Formula; Space group; System; Theory; Remark; Result
θ-CuAl2; I4/mcm; Ti on Al's site; RPBE; not checked against measurements; "relaxation volume ΔV_rel -0.4 Å³; slope of the defect formation energy versus biaxial strain in the (001) plane (tensile positive) 8 meV/%; dE_f/dε (uniaxial stress ∥ [100], tensile ε > 0) 2 meV/%"
borophosphosilicate glass with three B and two P to 14 Si (modelled as Si28B6P4O75); -; reaction B-O + HF → B-F + H-O of one molecule with one B-O bond, at one 1.35 Å bond picked for a low transition state, with the attacked B bonded to 3 O, and the leaving O to 1 B and 1 Si at an angle of 155° to the bond; PBE0-D3(BJ) on r²SCAN+rVV10 geometries; "the same calculation in r2SCAN+rVV10 missed its lab check on reaction energies; the glass is a bond-switching model; other bonds change too; the molecule splits at another bond first"; E(product) − E(empty glass) − E(free molecule) -0.75 eV
cubic AlNi; Pm-3m, No. 221; Cl_i defect, under 1 bar each of HCl and H2, if no compound forms; r2SCAN meta-GGA; "not checked against measurements; the small cell strains the interstitial, raising its energy"; "common logarithm of the equilibrium Cl-to-host atom ratio in solid solution at 100 °C -95.7; common logarithm of the equilibrium Cl-to-host atom ratio in solid solution at 400 °C -55.1; common logarithm of the equilibrium Cl-to-host atom ratio in solid solution at 800 °C -36.2"
3C-CSi; -; Nb_Si defect; DD-RSH-CAM; -; "shortest Nb–C bond length, q = +1 2.01 angstrom; niobium displacement from the lattice site in the +1 charge state 0.01 angstrom"
gas-phase reaction SnH3(NiPr2) → SnH3 + NiPr2; -; -; PBE0-D3(BJ); -; "d_reactant(Sn-N), leaving ligand 2.036 angstrom; Σ(Wiberg-Mayer bond orders) to the leaving ligand 0.83; compliance-based force constant of the bond that breaks 260 N/m; net charge on the dissociating ligand in the undissociated reactant from Bader analysis -0.53 e; De to unrelaxed fragments 258 kJ/mol"
cubic BN; -; nitrogen monovacancy (V_N), charge +1; DFT (PBEsol); "from a small supercell, whose images affect the defect strongly; a lower structure may have been missed; this charge state may not be the stable one"; boron–vacancy separation for the 4 closest boron atoms 1.65 angstrom
amorphous Si3N4 with 4.3 NH2 and 4.3 NH per nm²; -; reaction N-H* + MoF6 → N-MoF5* + HF, 1.16 nm² cell, gas at 10 Pa; transition-state theory on r²SCAN+rVV10; "this method missed its lab check on sticking probabilities; a lower path may exist; its edge-sharing tetrahedra may be unusually reactive; one patch of a glass that a learned potential made; the slab has a lower form"; "lg(r_net / s⁻¹) per site, competing pathways excluded, T = 150 °C 4.2; lg(r_net / s⁻¹) per site, competing pathways excluded, T = 250 °C 4.0; lg(r_net / s⁻¹) per site, competing pathways excluded, T = 350 °C 3.4; lg(r_net / s⁻¹) per site, competing pathways excluded, T = 450 °C 2.8"
H + N system (two neutral atoms in free space); -; lowest electronic state found, spin-unrestricted; scalar-relativistic r²SCAN; -; "⟨S²⟩ at 0.6 Å 2.01; ⟨S²⟩ at 0.7 Å 2.01; ⟨S²⟩ at 0.8 Å 2.01; ⟨S²⟩ at 0.9 Å 2.01"
heavily zirconium-doped β-Ga2O3 (C2/m) with dopants occupying 8.33% of the gallium sites (3.2×10²¹ atoms/cm³); -; periodic array of neutral dopants, site beside 6 O, at the undoped r2SCAN lattice, no spin-orbit coupling; TASK on r²SCAN geometries; "not checked against measurements; dopant states pin the Fermi level, so the carrier count is an estimate"; "height of the Fermi level above the conduction band bottom for rigid-band doping of the pure crystal to the same free-electron density 1.636 eV; rigid-band density of states at the Fermi level of the undoped host at the same electron concentration 3.2e+21 per eV per cm³"
the gas-phase reaction PMe2(iPr) → PMe2 + iPr; -; -; CCSD(T)//PBE0-D3(BJ); -; BDE_298 290.4 kJ/mol
reaction in which peroxyacetic acid oxidizes the Ge–Si bond of Ge(OSiH3)3-SiH3, a molecular model of SiGe underneath its native oxide, in water; -; 3 further explicit waters, etchant at 1 mol/L, multistep oxidation; r²SCAN-D4/SMD//B3LYP-D4; this method missed its lab check; "Gibbs free energy of association of the separated reactants into the reactant complex at 25 °C 21.4 kJ/mol; Gibbs free energy of the first intermediate (bond intact) relative to the separated reactants at 25 °C 24.0 kJ/mol; Gibbs free energy of TS2 (Ge–Si bond cleavage with H transfer) relative to the separated reactants at 25 °C 25.2 kJ/mol; Gibbs free energy of the second intermediate (bond cleaved, nothing in its place) relative to the separated reactants at 25 °C -8.5 kJ/mol; Gibbs energy of the third transition state relative to the separated reactants (2 Ge-O bonds form and O-O breaks, 25 °C) 4.1 kJ/mol; product-complex free energy at 25 °C, referenced to the free reactants -412.1 kJ/mol"
bare Mo(110) slab; -; "reaction ZnEt2 → C4H9Zn* + H* (by C-H scission; ZnEt2 = diethylzinc) at a full inhibitor layer of (dimethylamino)trimethylsilane (bound by SiMe3(NMe2) → SiC5H14N* + ½ H2; 2.0 per nm²), 1.54 nm² cell, gas at 10 Pa"; transition-state theory on rev-vdW-DF2//r²SCAN+rVV10; "not checked against measurements; an unconfirmed saddle; other bonds change too; the inhibitors move aside, over an unknown barrier; with estimated vibrations"; "lg(r_net / s⁻¹) per site, competing pathways excluded, T = 150 °C 4.3; lg(r_net / s⁻¹) per site, competing pathways excluded, T = 250 °C 4.1; lg(r_net / s⁻¹) per site, competing pathways excluded, T = 350 °C 3.7"